Calculated properties

ωB97M-V//r2SCAN+rVV10 predicts that the ligand transfer F* + GeCl4 → Cl* + GeFCl3, which hands Cl to the added Al atom (originally bonded to 5 F) on α-AlF3(01-12) with a single AlF3 ad-unit (simulation cell with a 1.92 nm² cross-section parallel to the surface) (remark: r2SCAN+rVV10 missed its lab check on barriers; a higher saddle may lie on the way; a lower path may exist; the barrier may be largely the molecule's release from another site) has an activation energy from the adsorbed state of 1.34 eV, a relative energy of the transition state, with the separated reactants as zero of 0.64 eV and an energy barrier of the back reaction from the adsorbed products of 0.41 eV.
r2SCAN on HSE06 geometries gives the W(Hf) defect in ordered Hf0.5Zr0.5O2 (Pc, No. 7) (polar orthorhombic phase, Hf and Zr in alternate (001) planes, charge -1, spin 3/2, about C1 symmetry, nucleus: W with 6 O at 2.06 to 2.21 Å, part of the defect and with the most spin) (remark: transition-metal guests' couplings missed their lab check; the orbital term is left out, and may be large; the isotropic part lacks core polarization; in a test radical the isotropic part was over 25% off the all-electron value) an axial hyperfine parameter b for ¹⁸³W (with A∥ = a + 2b) of -2.13 MHz.
HSE gives the Be(i)–P(N) complex in wurtzite GaN (P63mc, No. 186) (charge +1, spin 1/2, about Cs symmetry, nucleus: Ga with 3 N at 1.92 Å and 1 P at 2.24 Å, 4.3 Å from the atom with the most spin) (remark: this charge is never the stable one) a ⁶⁹Ga nuclear quadrupole coupling eQV_zz/h of 24.3 MHz, a quadrupolar asymmetry parameter ηQ of 0.09, a Voronoi spin population of the atom of 0.025 electrons, a l = 0 projected spin population in the atom's PAW sphere of 0.009 electrons, an atomic p spin population ρp (PAW sphere) of 0.011 electrons and an integrated d spin density inside the atomic PAW sphere of 0.002 electrons.
HSE gives interstitial Cu in orthorhombic Sb2Se3 (Pnma) (remark: a lower state may be missing; this method missed its lab check) a minimum stable charge q_min of -1 e.
r2SCAN ΔSCF on r2SCAN+rVV10 geometries predicts that a V atom (in C6H14O3V; bonded to 3 O, and to O of the surface) of the adsorbed product of the step O-H* + VO(OiPr)3 → O-VO(OiPr)2* + iPrOH on hydroxylated α-Al2O3(0001) surface with 15.3 bridging OH groups per nm² (surface coverage 0.73 nm⁻²) (remark: not checked against measurements; the product may have lower forms; less sure for a transition metal in a compound) has an initial-state part of the V 2p3/2 shift (relative to V bonded to 4 O in gaseous VO(OiPr)3) of -0.03 eV.
r2SCAN molecular dynamics gives the recoil ejection of HfCl4 from the surface of rearranged form of bare monoclinic HfO2(001), then modified (O replaced by 2 Cl: 5.7 per nm²) (kick along the outward normal to the group HfCl4 as a whole with ligands that it shared with its neighbours, which has 2 Hf-O and 3 Cl-Hf bonds to the surface and whose Hf lies 2.26 Å below the highest atom, 1.06 nm² cell at 0 K, one trajectory after a recoil of 6.713 eV) (remark: may be off, as the trajectory didn't conserve energy well) an instantaneous restoring force experienced by the HfCl4 moiety at time 806.02 fs of -0.14 eV/Å, an instantaneous restoring force experienced by the HfCl4 moiety at time 893.02 fs of -0.07 eV/Å, an instantaneous restoring force experienced by the HfCl4 moiety at time 980.01 fs of 0.01 eV/Å and an instantaneous restoring force experienced by the HfCl4 moiety at time 1064.01 fs of 0.02 eV/Å.
HISS gives O interstitial (O_i) near the interface, o-Hf0.5Zr0.5O2(100) on a-Al2O3 (within amorphous Al2O3, 4.4 Å off interface 1, attached to 3 Al in charge state q = 0, to 3 Al in charge state q = -2) (remark: one site in one model; a metastable level in HSE06; the defect moves or rebonds away from this site; a charge may be bound only by the small cell; its depth differs with its charge; the same calculation in HSE06 missed its lab check) a trap energy above the o-Hf0.5Zr0.5O2 valence band maximum, 0/-1 transition of 3.78 eV.
LAK on r2SCAN geometries predicts that an O atom (bonded to 2 In and 2 Zn; 3.33 Å from the defect) at interstitial H (charge -1; as H on metal; nearest metals Zn at 1.6 Å, In at 1.9 Å, In at 2.3 Å, Zn at 3.0 Å and Zn at 3.5 Å) in a-In–Ga–Zn–O with cation ratio In:Ga:Zn = 3:1:1 (remark: such values missed their lab check; a learned potential made the glass; usually not the lowest form at this charge; the sign means little, as η is near 1) has a ¹⁷O NMR quadrupolar coupling parameter C_Q of 1.69 MHz.
PBE0-D3(BJ)/SMD//B3LYP-D4 with no outer waters gives the anation of [CoBr(H2O)5]⁺ by Br⁻ to yield [CoBr2(H2O)4] and H2O in aqueous medium (remark: the same calculation in ωB97M-V/SMD missed its lab check; the method's mean absolute error on like measurements is 10.0 log units) a log K for binding at 25 °C of 4.9.
GGA-PBEsol predicts that the band of the Ga-O stretch of OH bonded to Ga (one mode per cell) at the reacting site after the step O-Si(SiCl3)Cl2* + H2O → O-Si(SiCl3)Cl(OH)* + HCl (earlier: Si2Cl6 binds at O-H and loses Cl as HCl; SiCl3 = trichlorosilyl) on amorphous InGaZnO4 with 6.9 OH per nm² (1.2 nm² cell) (remark: one small patch, and a learned potential made the glass; another conformer than in r2SCAN+rVV10; the product may have lower forms) has an average interatomic distance in the bonds that stretch of 1.849 Å.
r²SCAN predicts that a Ga atom (bonded to 5 O; 3.87 Å from the defect) at an O vacancy (charge 0; the missing O was bonded to 4 In; nearest metals In at 1.6 Å, In at 2.2 Å, In at 2.2 Å, In at 2.6 Å and In at 3.6 Å) in In-Ga-O in the amorphous phase (In:Ga at. ratio 2:1) (remark: such values missed their lab check; a learned potential made the glass) has a ⁷¹Ga quadrupole coupling C_Q (eQV_zz/h) of 14.9 MHz and a ηQ of 0.50.
HSE gives the P(In)–Be(In) complex in cubic InP (F-43m, No. 216) (minimum-energy configuration at every charge state) a thermodynamic transition level ε(0/-1) relative to the valence band maximum at a hydrostatic volumetric strain of -1.5% of 1.268 eV, a thermodynamic transition level ε(0/-1) relative to the valence band maximum at a hydrostatic volumetric strain of +1.5% of 1.230 eV, a charge transition level ε(0/-1) relative to the VBM at -2% biaxial strain in the (001) plane, most favorable defect orientation of 1.145 eV, a charge transition level ε(0/-1) relative to the VBM at +2% biaxial strain in the (001) plane, most favorable defect orientation of 1.035 eV, a (0/-1) charge transition level above the VBM at -1% strain under uniaxial stress along [110], most favorable defect orientation of 1.178 eV and a (0/-1) charge transition level above the VBM at +1% strain under uniaxial stress along [110], most favorable defect orientation of 1.159 eV.
r2SCAN+rVV10 gives the band of the O-H stretch of weakly hydrogen-bonded OH bonded to Si (2 modes per cell) at the reacting site before the step Zn-O-H* + HfCl4 → Zn-O-HfCl3* + HCl (earlier: ZnMe2 binds at O-H and loses Me as CH4, then H2O replaces the grafted group's Me with OH, releasing CH4) on α-cristobalite SiO2(101) with 4.9 single silanols per nm² (1.6 nm² cell) an average interatomic distance in the bonds that stretch of 0.969 Å, a Cartesian force constant of the bonded pair projected onto the bond axis of 47.0 eV/Å² and a length of the H···O hydrogen bond of 2.32 Å.
r2SCAN+rVV10 gives the band of the symmetric N-C stretch of CH3 bonded to N (one mode per cell) at the reacting site after the step SiMe3(NMe2) → SiMe3* + NMe2* on bare GaAs(110) (1.4 nm² cell) (remark: the product may have lower forms) a harmonic vibrational frequency of 977 1/cm and an ω_harm (D in place of H) of 836 1/cm.
r²SCAN predicts that an O atom (bonded to 2 Ga and 1 Zn; 2.56 Å from the defect) at an O vacancy with one H 3.9 Å away (charge -1; as H on metal; the missing O was bonded to 1 Ga and 3 Zn; the metals nearest to the vacant site are Ga at 1.6 Å, Zn at 1.6 Å, Ga at 2.0 Å, Ga at 3.2 Å and Ga at 3.3 Å) in a-In–Ga–Zn–O with cation ratio In:Ga:Zn = 1:3:2 (remark: such values missed their lab check; a learned potential made the glass; it may ionize in a larger cell; metals trap two of the electrons, and in HSE06 such forms are almost never as stable as charge +1) has a ¹⁷O NMR quadrupolar coupling parameter C_Q of 4.11 MHz and a ηQ of 0.44.
DD-RSH-CAM gives Rh on Nb's site in B-Nb2O5 (C2/c) a Rh–O nearest-neighbour bond length for charge -1 of 1.90 Å, a distance of the Rh atom from the lattice site, charge -1 of 0.23 Å, a Rh–O nearest-neighbour bond length for charge -2 of 1.96 Å and a distance of the Rh atom from the lattice site, charge -2 of 0.24 Å.
ωB97X-D3(BJ) gives the reactant complex of the gas-phase ligand exchange SiH2(CH3)(N(CH3)2) + BH3 → SiH3N(CH3)2 + BH2CH3 (multiplicity: singlet) a r_Si–C (bond cleaved in the reaction) of 1.85 Å, a Mayer bond order of the Si–C bond broken in the reaction of 1.15, a r_B–H (bond cleaved in the reaction) of 1.22 Å, a Mayer bond order of the B–H bond broken in the reaction of 0.94, a Si-H bond distance (bond that forms during the reaction) of 2.75 Å and a Si-H Mayer bond order (bond formed by the reaction) of 0.00.
r2SCAN+rVV10 predicts that the reaction N2H4(g) → NH2* + NH2* (dissociative adsorption; NH2 goes to the Al atom and NH2 to the N atom) at two bonded surface atoms (bare Al and bare N) on clean AlN(10-10) surface (cell cross-section 1.23 nm² parallel to the surface) (remark: this method missed its lab check on barriers; a lower path may exist; a spin crossing wasn't calculated; one fragment hasn't reached its own site; other bonds change too) has an energy barrier of the reverse step of 1.25 eV.
r²SCAN predicts that an O atom (bonded to 2 In and 2 Zn; 3.61 Å from the defect) at an O vacancy holding two H (charge +2; as one H on metal and a hydroxyl; the missing O was bonded to 1 In, 1 Ga and 1 Zn; nearest metals Ga at 1.7 Å, In at 2.3 Å, Zn at 2.4 Å, In at 3.3 Å and Zn at 3.4 Å) in a-In–Ga–Zn–O with cation ratio In:Ga:Zn = 2:1:2 (remark: such values missed their lab check; a learned potential made the glass) has a ¹⁷O NMR quadrupolar coupling parameter C_Q of -1.79 MHz and a ηQ of 0.68.
harmonic transition-state theory on r2SCAN+rVV10//rev-vdW-DF2 gives the reaction Ru(Me-amd)2(CO)2* → Ru(Me-amd)2(CO)* + CO* on Ru(0001) precovered with 5.0 H per nm² (1.59 nm² cell, Me-amd: N,N'-dimethylacetamidinate) (remark: the same calculation in rev-vdW-DF2 missed its lab check on clean surfaces' barriers; the search may have missed a lower arrangement of the layer; may be too fast, as any rise to the separated fragments isn't counted) a log10(kf/s⁻¹) at 200 °C of 10.6, a log10(kf/s⁻¹) at 300 °C of 11.1 and a log10(kf/s⁻¹) at 400 °C of 11.5.
LAK on r2SCAN geometries predicts that a Zn atom (bonded to 4 O; 2.57 Å from the defect) at interstitial H (charge -1; as a hydroxyl; nearest metals Ga at 2.2 Å, Zn at 2.4 Å, Zn at 2.5 Å, Ga at 2.5 Å and Zn at 2.6 Å) in a-In–Ga–Zn–O with cation ratio In:Ga:Zn = 1:2:1 (remark: such values missed their lab check; a learned potential made the glass; metals trap two of the electrons, and in HSE06 such forms are almost never as stable as charge +1; includes a lasting rearrangement of the glass) has a zinc-67 quadrupolar coupling C_Q of -28.2 MHz.
rev-vdW-DF2//r2SCAN+rVV10 gives the reaction Ga(SCH3)* + CH3SH(g) → Ga(SCH3)2* + H* (on O) at a top Ga atom (originally bonded to 3 O) on adsorbate-free β-Ga2O3(010) (simulation cell with a 1.37 nm² cross-section parallel to the surface) (remark: not checked against measurements; a state may be metastable; the surface is metastable, as it has a lower form) an energy change on ligand uptake of -2.37 eV.
transition-state theory on r2SCAN+rVV10 predicts that a single adatom of In on a one-layer-thick MoTe2 sheet (remark: this method missed its lab check on barriers) has a per-path rate constant for hopping in the lowest-barrier direction at 25 °C of 4.8e+09 s⁻¹, a per-path rate constant for hopping in the lowest-barrier direction at 100 °C of 1.6e+10 s⁻¹ and a per-path rate constant for hopping in the lowest-barrier direction at 250 °C of 5.9e+10 s⁻¹.
r²SCAN gives an In atom (neighbours O at 2.10, 2.17, 2.19, 2.25, 2.31 and 2.32 Å; nearest metal Ga at 3.24 Å; 5.18 Å from the defect) at an O vacancy holding one H (charge 0; as H on metal; the missing O was bonded to 1 In, 1 Ga and 1 Zn; nearest metals Ga at 1.7 Å, Zn at 1.9 Å, In at 2.5 Å, In at 3.7 Å and In at 3.9 Å) in a-In–Ga–Zn–O with cation ratio In:Ga:Zn = 2:1:1 (remark: not checked against measurements; a learned potential made the glass; it may ionize in a larger cell; this method's Ga and In couplings were 30 to 70% too small in two measured radicals; the isotropic part lacks core polarization; this form is never the stable one in HSE06) a ¹¹⁵In isotropic hyperfine coupling constant of 191 MHz, a smallest-magnitude principal value of the ¹¹⁵In hyperfine tensor of 187 MHz, an intermediate-magnitude principal value of the ¹¹⁵In hyperfine tensor of 187 MHz and a largest-magnitude principal value of the ¹¹⁵In hyperfine tensor of 200 MHz.